Simulation summary

With optB88-vdW//rev-vdW-DF2, we obtain for the dissociation of adsorbed RhCl(PF3)2 into adsorbed Rh(PF3)2 and Cl on O-precovered Rh(111) (10.2 O atoms per nm²) (1.57 nm² cell) (remark: the same calculation in rev-vdW-DF2 missed its lab check on clean surfaces' barriers; the barrier may be too high, as the path starts above the reactants' lowest state) an activation barrier relative to the adsorbed reactant of 0.83 eV, an ETS relative to the gas-phase reactant of -1.59 eV and a transition-state energy relative to that on the clean surface, both referenced to the gas phase of 1.75 eV.
Calculations on CH2N* → HCN* + H* on the Sc/Si-terminated ScSi(010) surface (lattice constants c < a < b) with rev-vdW-DF2 (remark: this method missed its lab check) yield an activation barrier relative to the adsorbed reactant of 0.78 eV.
With RPBE//rev-vdW-DF2, we obtain for the reaction COOH* → CO2* + H* on Al/Cu-terminated θ-CuAl2(101) an activation barrier relative to the adsorbed reactant of 0.96 eV.
Calculations on O transfer from adsorbed HCHO to the Si/Ti-terminated C54-TiSi2(131) surface (unit cell with a < b < c) to give CH2* and O* with r2SCAN+rVV10//rev-vdW-DF2 (remark: the same calculation in rev-vdW-DF2 missed its lab check) yield an activation barrier relative to the adsorbed reactant of 0.85 eV and an ETS relative to the gas-phase reactant of -1.61 eV.
With optB88-vdW//rev-vdW-DF2, we obtain for the reaction Hf(NH3)Cp2* → Hf(NH2)Cp2* + H* on Hf/N-terminated HfN(100) (remark: the same calculation in rev-vdW-DF2 missed its lab check; the barrier may be far too high, as the path may not begin at the reactant's lowest pose; DFT didn't follow the whole path) an activation barrier relative to the adsorbed reactant of 1.29 eV.
Calculations on the reaction Ni(CH2CHCH2)(Cp)* → Ni(Cp)* + CH2CHCH2* on Al/Ni-terminated NiAl(110) precovered with 12.8 Al per nm² (0.94 nm² cell) with optB88-vdW//rev-vdW-DF2 (remark: the same calculation in rev-vdW-DF2 missed its lab check on clean surfaces' barriers; the surface itself rearranges; the barrier may be far too high, as the path may not begin at the reactant's lowest pose) yield an activation barrier relative to the adsorbed reactant of 1.52 eV.
With RPBE//rev-vdW-DF2, we obtain for CH3CH2I* decomposition to C2H5* + I* over Ru(0001) in the presence of coadsorbed ethylcyclopentadienyl (EtCp) at 1.9 nm⁻² (1.59 nm² cell) (remark: further bonds break past the saddle) an activation barrier relative to the adsorbed reactant of 0.14 eV and a reverse Ea relative to isolated adsorbed products of 0.69 eV.
Calculations on the reaction MoNBr3* → MoNBr2* + Br* on Mo/N-terminated β-Mo2N(001) with RPBE//rev-vdW-DF2 yield an activation barrier relative to the adsorbed reactant of 0.05 eV.